Computed values

According to r2SCAN+SOC, a Li atom occupying a Pd lattice site (LiPd) in Pd2B [Pnnm] (sublattice concentration 1/16) (remark: doubtful: it includes the strain energy of another functional's geometry) has a substitution energy E_sub of 0.43 eV. At the PET-MAD-S 1.6+D3(BJ) (machine-learned potential) level, a neutral Ag vacancy defect (VAg) in CaYAgS3 [P21/m] (24-atom cell, chemical potentials of the pure elements) shows a defect formation energy of 0.32 eV. According to PBEsol, RbSrCl3(001) surface [Pnma] (3.8 Å slab) has an electron affinity of 1.95 eV. According to HSE06, Mg3La2Zn3(11-20) surface [R3m] (7.5 Å slab) (remark: doubtful: it includes the strain energy of another functional's geometry) has a surface energy σ of 0.95 J m-2. At the HSE06+D3(BJ) level, a neutral Se antisite on the S site (SeS) in Sn2SSe3 [Pmn21] (24 atoms per supercell) shows a calculated largest spacing between adjacent energy levels near the Fermi level of 1.232 eV and a calculated highest occupied to lowest unoccupied eigenvalue gap of 1.232 eV. According to PET-OMAD-S (machine-learned potential), Zr2Ti3C5 [Immm] has a volume of 11.1 Å³ per atom. According to HSE06, an In atom occupying a Mg lattice site (InMg) (site 2 of 2) in Ba5CaMg4 [P4/mmm] (sublattice concentration 1/16) has a DOS near E_F (about ±0.4 eV) of 0.830 states/eV per atom. According to r2SCAN, CoPt3Ni2(010) surface [Cmmm] (5.7 Å slab) has a DOS near E_F (about ±0.2 eV) of 0.988 states/eV per atom, a spin polarisation near the Fermi level of -61.29 % and a largest local spin magnetic moment μ_spin of 2.260 μB. At the HSE06 level, Cu substituting for Co in LaCoAs2 [C2/m] (1 in 8) (remark: doubtful: the cell isn't fully relaxed) shows a DOS near E_F (about ±0.4 eV) of 0.122 states/eV per atom, a spin polarisation near the Fermi level of -11.25 %, a total spin magnetic moment of the cell of 15.56 μB and a largest local spin magnetic moment μ_spin of 2.344 μB. At the PBEsol level, a neutral Se antisite on the Cd site (SeCd) (site 3 of 3) in Cd5S4Se [R-3m] (30 atoms per supercell) shows a DOS near E_F (about ±0.4 eV) of 0.083 states/eV per atom. According to r2SCAN+SOC, Ir4Zn5(110) surface [I4/mmm] (22.5 Å slab) has a DOS near E_F (about ±0.2 eV) of 0.654 states/eV per atom. At the HSE06 level, a Cd atom occupying a Mg lattice site (CdMg) (site 1 of 4) in Mg9In2Al [P4/mmm] (sublattice concentration 1/36) shows a substitution energy E_sub of -0.08 eV. At the BLYP level, the neutral Na self-interstitial (Na_i) in KNaTeBr6 [P312] (27 atoms per supercell) (remark: doubtful) shows a total spin magnetic moment of the cell of 0.002 μB and a largest local spin magnetic moment μ_spin of 0.000 μB. At the r2SCAN level, a Br atom occupying a S lattice site (BrS) (site 1 of 2) in Pt2S2SeTe [P21/m] (sublattice concentration 1/8) (remark: doubtful: it includes the strain energy of another functional's geometry) shows a substitution energy E_sub of 0.56 eV. According to HISS+SOC, TiIrZnGa(110) surface [F-43m] (12.9 Å slab) has an electron work function of 4.52 eV. According to HSE06, a neutral Ti vacancy defect (VTi) (17-fold site) in Ti5Si3N [P63/mcm] (36 atoms per supercell) has a DOS near E_F (about ±0.4 eV) of 0.410 states/eV per atom.